Relaxed structures from a DFT study of a Si dangling bond (backed by one Ge, one O and one Si) near the interface of SiO2 on Si0.5Ge0.5(001) strained to Si

They can include metastable forms and reference structures, such as a clean host or a free molecule. Learned potentials proposed many of the starting structures, and made any amorphous part.

A reaction's end (Ge44H6O69Si89), relaxed in r2SCAN:
208
Lattice="10.8886 0 0 0 10.8886 0 0.5626 0.159 30.5215" pbc="T T T"
O 2.847 8.166 0.138
O 8.356 2.668 0.247
Si 4.438 4.133 0.63
Si 1.7 7.073 0.618
Si 3.904 9.349 0.632
Si 7.599 7.441 0.746
Si 7.266 1.543 0.777
Si 1.762 1.703 0.801
Si 9.44 3.772 0.837
Si 9.304 9.204 0.898
Si 2.805 5.353 1.852
Ge 5.638 8.246 1.907
Si 8.325 5.519 1.981
Si 2.735 10.863 2.031
Ge 5.722 2.792 2.09
Ge 0.205 8.191 2.086
Ge 0.065 2.574 2.171
Si 8.264 10.852 2.182
Ge 4.214 6.757 3.281
Ge 4.203 1.356 3.37
Si 1.51 4.058 3.384
Si 7.035 4.173 3.482
Ge 9.708 6.761 3.475
Si 1.525 9.536 3.518
Si 6.866 9.54 3.503
Ge 9.599 1.279 3.62
Si 2.879 2.755 4.787
Ge 5.552 5.435 4.832
Si 2.906 8.146 4.782
Si 8.3 8.183 4.815
Si 8.312 2.782 4.897
Ge 0.18 5.366 4.88
Ge 5.526 10.888 4.895
Ge 0.136 10.804 4.962
Ge 1.549 1.379 6.242
Si 4.188 4.075 6.236
Ge 1.579 6.794 6.236
Ge 6.967 6.814 6.24
Ge 6.954 1.392 6.269
Si 9.667 4.06 6.297
Si 4.165 9.494 6.251
Si 9.605 9.475 6.295
Si 8.296 5.404 7.641
Si 2.835 10.843 7.642
Ge 0.162 2.729 7.693
Ge 5.569 2.768 7.671
Si 2.872 5.4 7.662
Ge 0.151 8.155 7.653
Ge 5.583 8.202 7.662
Si 8.284 10.86 7.662
Ge 4.173 1.349 9.031
Ge 9.648 6.76 9.049
Ge 9.633 1.336 9.085
Si 1.549 4.068 9.076
Si 6.977 4.086 9.073
Ge 4.203 6.794 9.076
Si 1.506 9.518 9.06
Si 6.95 9.542 9.075
Si 8.301 8.163 10.412
Si 2.883 2.731 10.466
Si 8.301 2.746 10.483
Ge 5.6 5.407 10.489
Ge 11.031 5.373 10.467
Si 2.852 8.198 10.463
Ge 11.021 10.83 10.494
Ge 5.547 10.885 10.462
Si 9.593 9.472 11.835
Ge 1.557 1.345 11.871
Ge 6.909 1.396 11.886
Si 4.218 4.061 11.882
Si 9.66 4.057 11.895
Ge 1.536 6.772 11.857
Ge 7.005 6.806 11.881
Si 4.165 9.563 11.868
Ge 10.955 8.106 13.221
Ge 5.584 8.237 13.209
Si 8.212 10.797 13.184
Ge 11.065 2.717 13.276
Si 2.905 5.404 13.264
Si 8.339 5.407 13.297
Si 2.861 10.877 13.336
Ge 5.558 2.784 13.386
Ge 9.598 1.237 14.511
Ge 4.266 6.84 14.63
Si 1.453 9.432 14.564
Si 1.587 4.067 14.663
Si 6.908 9.533 14.683
Ge 4.169 1.385 14.834
Si 7.017 4.138 14.751
Ge 9.638 6.77 14.771
Si 10.932 10.712 15.866
Si 8.37 2.648 15.973
Si 2.799 8.156 15.969
Ge 11.124 5.376 16.101
Ge 5.814 5.7 16.125
Si 8.264 8.231 16.087
Si 3.023 2.987 16.224
Ge 5.611 10.877 16.192
O 1.082 0.886 16.561
Si 10.073 3.599 17.253
Si 7.314 1.155 17.429
Si 4.234 4.591 17.364
Si 1.831 6.567 17.395
Si 3.966 9.589 17.365
Si 9.438 9.746 17.378
Si 0.803 1.996 17.709
O 2.298 2.645 17.717
Ge 6.939 7.175 17.775
O 3.069 5.624 17.917
O 8.41 10.919 17.927
H 3.05 10.537 18.061
H 9.645 3.978 18.611
O 6.816 2.001 18.735
O 5.015 3.963 18.65
O 1.118 7.199 18.716
O 9.998 8.951 18.706
Si 5.325 8.533 18.89
O 11.22 1.184 19.028
Si 6.326 3.394 19.395
O 7.544 4.474 19.446
Si 10.641 7.651 19.441
O 9.602 6.395 19.457
Si 8.015 6.029 19.647
O 5.92 9.826 19.738
O 4.743 7.502 20.041
Si 10.928 1.206 20.611
O 5.857 3.083 20.895
O 11.048 8.105 20.94
O 9.336 1.139 20.967
O 0.668 2.57 21.174
O 7.753 6.366 21.232
Si 5.643 10.372 21.241
O 0.718 10.75 21.226
O 4.663 0.761 21.331
O 3.265 2.932 21.524
Si 4.558 7.636 21.648
Si 4.729 2.323 21.755
O 7.053 10.84 21.846
O 1.604 4.931 21.87
Si 10.955 9.417 21.877
O 3.033 7.243 22.013
Si 8.605 0.226 22.101
Si 1.786 3.315 22.058
O 4.939 9.16 22.068
O 9.38 9.696 22.158
O 5.51 6.623 22.466
Si 7.028 6.113 22.664
Si 2.313 6.037 22.811
O 7.045 4.546 23.102
O 5.224 2.543 23.287
O 0.832 9.145 23.266
O 8.732 0.974 23.52
O 1.52 2.819 23.574
O 3.439 5.217 23.639
O 1.273 6.633 23.888
O 7.684 6.978 23.87
Si 6.244 3.523 24.082
H 2.029 3.194 24.298
Si 0.66 8.027 24.414
O 10.002 7.791 24.719
O 7.234 2.587 24.948
Si 8.119 1.234 24.98
O 5.405 4.431 25.128
Si 3.96 5.134 25.154
Si 8.579 7.245 25.191
O 7.23 10.838 25.453
O 1.395 8.522 25.746
O 4.051 6.604 25.807
O 9.387 1.494 25.949
O 2.861 4.173 25.878
O 8.75 5.85 26.008
O 7.966 8.384 26.176
O 5.453 8.863 26.187
H 2.839 10.566 26.202
Si 6.899 9.578 26.428
O 0.817 2.708 26.694
Si 2.168 9.422 26.832
Si 4.565 7.692 26.894
Si 10.177 2.291 27.096
Si 2.082 3.599 27.162
O 9.383 3.656 27.446
Si 8.986 5.233 27.485
O 3.272 8.443 27.53
O 5.279 4.2 27.865
O 1.077 10.003 27.89
O 6.926 10.158 27.949
O 3.114 2.619 27.971
O 5.428 6.872 27.999
O 1.653 4.832 28.094
O 5.427 1.453 28.16
O 10.2 6.064 28.198
O 10.31 1.223 28.318
O 7.611 5.378 28.313
Si 4.655 2.835 28.498
Si 6.026 5.479 28.58
Si 6.157 0.246 28.994
H 2.143 1.348 29.045
Si 11.218 10.941 28.961
Si 0.586 5.556 29.076
O 1.598 0.89 29.721
O 1.377 6.751 29.823
H 7.887 7.361 29.829
O 5.049 10.272 29.808
O 7.232 0.925 29.983
O 10.394 10.064 29.996
O 4.668 3.081 30.078
O 10.906 4.452 30.096
O 5.758 5.413 30.18

A reaction's end (Ge44H6O69Si89), relaxed in HSE06:
208
Lattice="10.8886 0 0 0 10.8886 0 0.5626 0.159 30.5215" pbc="T T T"
O 2.856 8.161 0.158
O 8.359 2.669 0.27
Si 4.437 4.138 0.633
Si 1.708 7.069 0.628
Si 3.911 9.343 0.65
Si 7.27 1.543 0.786
Si 1.771 1.697 0.813
Si 7.604 7.434 0.769
Si 9.443 3.77 0.858
Si 9.302 9.201 0.9
Si 2.812 5.356 1.865
Ge 5.644 8.24 1.923
Si 8.327 5.514 2.001
Si 2.735 10.854 2.044
Ge 5.719 2.79 2.092
Ge 0.206 8.189 2.089
Ge 0.072 2.568 2.186
Si 8.265 10.848 2.186
Ge 4.218 6.754 3.293
Ge 4.201 1.354 3.374
Si 1.517 4.056 3.39
Si 7.032 4.17 3.489
Ge 9.712 6.761 3.483
Si 1.525 9.529 3.527
Si 6.871 9.539 3.51
Ge 9.599 1.273 3.628
Si 2.882 2.754 4.792
Ge 5.554 5.432 4.84
Si 2.91 8.144 4.787
Si 8.303 8.184 4.818
Si 8.312 2.781 4.899
Ge 0.186 5.364 4.882
Ge 5.527 10.889 4.897
Ge 0.137 10.799 4.968
Ge 1.551 1.378 6.244
Si 4.187 4.074 6.241
Ge 1.582 6.792 6.24
Ge 6.97 6.813 6.243
Ge 6.956 1.391 6.271
Si 9.668 4.06 6.296
Si 4.166 9.494 6.252
Si 9.604 9.474 6.3
Si 8.299 5.402 7.639
Si 2.837 10.84 7.642
Ge 0.161 2.728 7.691
Ge 5.572 2.768 7.67
Si 2.874 5.399 7.665
Ge 0.151 8.153 7.651
Ge 5.584 8.202 7.661
Si 8.284 10.858 7.663
Ge 4.174 1.349 9.028
Ge 9.649 6.759 9.046
Ge 9.631 1.337 9.084
Si 1.549 4.067 9.074
Si 6.98 4.085 9.069
Ge 4.203 6.796 9.076
Si 1.508 9.517 9.056
Si 6.951 9.542 9.074
Si 8.301 8.163 10.406
Si 2.884 2.731 10.46
Si 8.299 2.747 10.48
Ge 5.603 5.407 10.483
Ge 11.032 5.374 10.464
Si 2.849 8.2 10.459
Ge 11.022 10.828 10.487
Ge 5.548 10.885 10.459
Si 9.592 9.472 11.827
Ge 1.559 1.343 11.862
Ge 6.909 1.396 11.885
Si 4.217 4.06 11.873
Si 9.657 4.058 11.886
Ge 1.536 6.773 11.855
Ge 7.005 6.807 11.874
Si 4.161 9.565 11.86
Ge 10.952 8.109 13.216
Ge 5.578 8.237 13.196
Si 8.214 10.792 13.176
Ge 11.062 2.717 13.261
Si 2.908 5.402 13.254
Si 8.337 5.405 13.287
Si 2.86 10.876 13.328
Ge 5.552 2.784 13.379
Ge 9.601 1.237 14.499
Si 1.587 4.065 14.643
Ge 4.263 6.841 14.621
Si 1.455 9.435 14.56
Si 7.014 4.139 14.738
Si 6.903 9.531 14.668
Ge 4.164 1.382 14.828
Ge 9.631 6.771 14.759
Si 10.928 10.711 15.858
Si 8.366 2.647 15.95
Si 2.799 8.155 15.963
Ge 11.124 5.375 16.074
Ge 5.813 5.702 16.113
Si 8.246 8.224 16.074
Si 3.009 2.986 16.21
Ge 5.61 10.872 16.18
O 1.069 0.866 16.585
Si 10.068 3.601 17.222
Si 4.226 4.588 17.344
Si 9.424 9.739 17.35
Si 7.314 1.156 17.409
Si 1.828 6.561 17.377
Si 3.97 9.585 17.359
Si 0.792 2.002 17.703
O 2.283 2.65 17.696
Ge 6.932 7.17 17.772
O 3.065 5.621 17.895
O 8.409 10.919 17.898
H 3.055 10.535 18.049
O 5.017 3.959 18.621
H 9.632 3.998 18.572
O 6.816 2.007 18.709
O 1.104 7.188 18.691
O 9.989 8.936 18.666
Si 5.322 8.534 18.893
O 11.205 1.233 19.042
Si 6.32 3.393 19.375
O 7.538 4.47 19.435
Si 10.634 7.65 19.417
O 9.595 6.396 19.454
Si 8.013 6.021 19.645
O 5.915 9.826 19.736
O 4.747 7.51 20.047
Si 10.918 1.231 20.621
O 5.839 3.081 20.869
O 11.05 8.126 20.903
O 9.331 1.161 20.985
O 0.658 2.585 21.201
O 7.754 6.347 21.23
Si 5.638 10.379 21.234
O 0.706 10.766 21.214
O 4.656 0.764 21.317
O 3.255 2.93 21.523
Si 4.721 2.323 21.739
Si 4.567 7.646 21.652
Si 10.944 9.427 21.849
O 7.046 10.851 21.836
O 1.608 4.936 21.893
O 3.048 7.241 22.016
Si 8.598 0.226 22.097
Si 1.786 3.321 22.074
O 4.934 9.173 22.066
O 9.368 9.695 22.119
O 5.532 6.653 22.475
Si 7.039 6.115 22.667
Si 2.321 6.047 22.822
O 7.028 4.552 23.107
O 0.809 9.152 23.24
O 5.225 2.54 23.264
O 8.733 0.935 23.532
O 1.532 2.819 23.587
O 3.443 5.23 23.652
O 1.285 6.659 23.889
O 7.723 6.966 23.866
Si 6.235 3.514 24.072
H 2.024 3.209 24.312
Si 0.666 8.052 24.405
O 10.019 7.802 24.746
O 7.231 2.575 24.922
Si 8.116 1.227 24.981
O 5.388 4.396 25.131
Si 3.96 5.128 25.164
Si 8.595 7.25 25.197
O 7.224 10.843 25.474
O 1.417 8.578 25.713
O 4.078 6.592 25.815
O 9.38 1.507 25.946
O 2.846 4.19 25.886
O 8.765 5.863 26.024
O 7.964 8.391 26.166
O 5.456 8.859 26.209
H 2.868 10.589 26.251
Si 6.899 9.579 26.44
O 0.816 2.709 26.697
Si 2.179 9.433 26.837
Si 4.569 7.684 26.905
Si 10.178 2.291 27.094
Si 2.08 3.597 27.168
O 9.389 3.657 27.449
Si 8.995 5.233 27.494
O 3.267 8.427 27.522
O 5.297 4.19 27.877
O 1.081 9.991 27.899
O 3.121 2.621 27.962
O 5.425 6.862 28.012
O 6.923 10.159 27.96
O 1.647 4.815 28.114
O 5.422 1.451 28.191
O 10.206 6.056 28.216
O 10.315 1.211 28.303
O 7.617 5.381 28.315
Si 4.653 2.836 28.508
Si 6.034 5.473 28.588
Si 6.161 0.244 29.011
Si 11.212 10.93 28.961
H 2.129 1.33 29.066
Si 0.59 5.549 29.094
O 1.579 0.879 29.736
O 1.393 6.736 29.835
O 5.065 10.267 29.835
H 7.898 7.344 29.854
O 7.238 0.925 29.993
O 10.38 10.057 29.992
O 4.639 3.101 30.082
O 10.905 4.462 30.125
O 5.768 5.407 30.186
